Computed values

KVO3 (Pbcm)
functional: DFT-r2SCAN
E_f: -2.54 eV atom⁻¹
lab value: formation enthalpy = -1170 kJ/mol (orthorhombic)

pyrochlore Sc2Ge2O7
functional: derived from the study of a defect (r2SCAN, against HSE06's band edges), and from the study of self-trapping (r2SCAN, with the carrier's self-interaction removed)
energy cost of replacing a hole with a proton: -0.85 eV

Y2Mo4O15 (P2_1/c)
functional: r2SCAN+U, for its lowest face
surface energy γ: 0.40 J/m^2
ionisation energy (IE) for this crystal face: 8.47 eV

MnVO4 (Imma), (001) surface
functional: r2SCAN+U
E_ads (H2O, metal/metalloid ion site): -0.74 eV
E_ads (CO, metal/metalloid ion site): -0.28 eV
relative energy of adsorption ΔE_ad(CO) − ΔE_ad(H2O) at a surface metal or metalloid ion: 0.46 eV

BaCu (P6_3/mmc)
functional: r2SCAN+rVV10
ρ: 4.79 g/cm^3
formation energy ΔE_cp relative to the most competing phases: -14 meV per atom
E_coh per atom: 3.20 eV atom⁻¹
density of states at the Fermi level: 0.51 per eV per atom

Y2AuGa3 (P3m1)
functional: DFT-r2SCAN
bulk modulus K: 86 GPa

2H-CuAlO2 (P6_3/mmc)
functional: DFT-PBEsol
ρ: 5.13 g/cm^3
formation energy ΔE_cp relative to the most competing phases: -25 meV per atom
lab value: CuAlO2 (rhombohedral, R-3m): density = 5.104 g/cm³ (X-ray)

CrGeO4 (I41md)
functional: r2SCAN+U
E_f: -1.98 eV atom⁻¹

TiIrZn2 (Fm-3m)
functional: DFT-r2SCAN
mean atomic volume: 13.9 A^3/atom

Pd4Te (Fdd2), (110) surface
functional: DFT-r2SCAN
surface formation energy: 0.99 J/m^2

WOF4 (I4)
functional: r2SCAN+rVV10
net magnetization: 0.00 μ_B/atom

wurtzite MgSe (P6_3mc), start: r²SCAN
functional: GW (G₀W₀@r2SCAN)
theoretical E_gap: 4.61 eV
lab value: MgSe (zinc blende, F-43m): band gap = 4.05 eV (300 K)

Bi2O2(SO4) (C2/c), interstitial H (H_i)
functional: r2SCAN, against HSE06's band edges
position of the defect's donor level below E_CBM: 0.84 eV
trap depth of the deepest defect level, relative to the nearest band edge: 0.84 eV
acceptor CTL w.r.t. VBM: 3.19 eV
E_f(H_i⁺, E_F = E_VBM): -1.37 eV

GdCoGa2 (Cmmm)
functional: DFT-r2SCAN
net magnetization: 0.00 μ_B/atom

SiO2 (Cm), start: r²SCAN
functional: GW (G₀W₀@r2SCAN)
theoretical E_gap: 9.81 eV
lab value: SiO2 (quartz, P3121): band gap = 9.0 eV (approximate)

CaRu2P2 (I4/mmm)
functional: DFT-r2SCAN
E_f: -1.03 eV atom⁻¹

Ba2Zn2(PO4)2(TeO3) (P21/c)
functional: DFT-r2SCAN
bulk modulus K: 54 GPa

Nb7P4 (C2/m), (20-1) surface
functional: DFT-r2SCAN
work function: 3.69 eV

Sr2La2O5 (Cmce), (110) surface
functional: DFT-r2SCAN
H adsorption energy at an anion site: 0.11 eV

Dy2PbN (P6_3/mmc)
functional: DFT-r2SCAN
bulk modulus K: 98 GPa

Pd4Ge (P-1), (1-11) surface
functional: the study of adsorption in HSE06+D4 (starting from r2SCAN's structures)
H adsorption energy (HSE06+D4): -0.72 eV
S adsorption energy (HSE06+D4): -1.69 eV
HSE06-D4 adsorption energy of H relative to that of S: 0.98 eV

Ag2CdSnTe2Se2 (C2)
functional: G₀W₀@r2SCAN (with r2SCAN's spin-orbit coupling added)
theoretical minimum direct band gap (G0W0+SOC): 0.37 eV
theoretical E_g,dir − E_g (G0W0+SOC): 0.00 eV

Ba2Zr7O16 (R-3)
functional: DFT-r2SCAN
bulk modulus K: 187 GPa

SiTeS (P2_1/c)
functional: DFT-HSE06
theoretical E_gap: 2.23 eV